First-principles data

Ce₂Ba₂O₅ (space group Ima2, No. 46) by r²SCAN → density 5.85 g cm⁻³, E_compound − E_competing phases 69 meV/atom, E_coh 6.13 eV per atom, density of states at the Fermi level 0.88 per eV per atom
barium thiosilicate (space group Pnma, No. 62) by r²SCANh → magnetization M 0.00 μB/atom
CrMnCdO₄ (space group C2/c, No. 15) by r²SCAN+U → magnetization M 0.00 μB/atom
AuCsI₂Cl (space group I4/mmm, No. 139) by r²SCAN → atomic volume 38.8 Å3/atom